Calculated properties

Q: What does optB86b-vdW+SOC give for Pt5NiTi (P4/mmm, no. 123)?
A: The magnetic moment per atom is 0.04 Bohr magnetons per atom.

Q: What does optPBE-vdW give for Pd2PtMg (P4/mmm, no. 123) ((001) biaxial strain, ε = -1%) (remark: without LO-TO splitting)?
A: The highest phonon wavenumber at q = 0 (without LO–TO splitting) is 254 cm^-1.